formula	space group	functional	wavelength at the reflectance minimum [nm]	R at the reflectance dip [%]
Sr$_{3}$Al$_{5}$	P6$_{3}$/mmc	DFT (r2SCAN)	740	49
Ni$_{5}$AgZn$_{6}$	Cmmm	DFT (r2SCAN)	410	35
Y$_{3}$RhAu$_{2}$In$_{3}$	P$\bar{6}$2m	DFT (r2SCAN)	440	41
Ta3NbSe2	P4mm	r2SCAN+rVV10	430	40
ScMg$_{2}$	I4/mmm	DFT (r2SCAN)	520	50
ScTe3	Cmcm	r2SCAN+rVV10	400	47
BaLa2Ta2N6	I4/mmm	DFT (r2SCAN)	630	27
Ti$_{2}$RhGa	Cmmm	DFT (r2SCAN)	420	48
BaPdCuP$_{2}$	I$\bar{4}$m2	DFT (r2SCAN)	580	40
epsilon-Ni$_{3}$N	-	DFT (r2SCAN)	440	46
La$_{2}$NTe	P4/nmm	r2SCAN+rVV10	630	14
Au3Zn4Ga	P4/mmm	DFT (r2SCAN)	680	74